When the reaction CH3O3S* + H* → MeSO3H at a full inhibitor layer of methanesulfonic acid (bound by MeSO3H + NH2* → CH3SO3* + NH3; 3.4 per nm²) on amorphous Si3N4 with 4.3 NH2 and 4.3 NH per nm² (1.16 nm² cell) is calculated with transition-state theory on optB88-vdW//r2SCAN+rVV10 (remark: r2SCAN+rVV10 missed its lab check on layers' densities and losses; a lower path may exist; its edge-sharing tetrahedra may be unusually reactive; one patch of a glass that a learned potential made; the slab has a lower form), the Ea(forward, 250 °C) in the Arrhenius rate law is 3.02 eV, the log10 of the forward rate coefficient in s⁻¹ at 250 °C is -15.5 and the base-10 logarithm of the reverse rate coefficient in s⁻¹ at 250 °C is 12.1.
When the reaction ZnCl2* + THF(g) → ZnCl2(THF)* at a top Zn atom (originally bonded to 3 O) on clean wurtzite ZnO(10-10) surface (1.34 nm² surface cell) is calculated with HSE06-D3(BJ)//r2SCAN+rVV10 (remark: not checked against measurements; a state may be metastable), the reaction energy of the ligand's uptake is -0.93 eV.